Computed values

Zr2Zn [I4/mmm] was studied in r2SCAN meta-GGA, where its ΔH_f equals -0.20 eV per atom.
Within r2SCAN meta-GGA, defect chalcopyrite Ga2ZnSe4 is found to have a magnetic moment of 0.00 μB per atom.
V2FeAg2KO8 [P-3] was studied in r2SCAN+U, where its ΔH_f equals -1.84 eV per atom.
In2Te2Se [R-3m] was studied in r2SCAN+rVV10, where its calculated band gap E_g equals 0.00 eV.